Simulation summary

manganese molybdenum fluoride (Mn2MoF7) in No. 20 / r2SCAN+U / E_f -2.87 eV atom⁻¹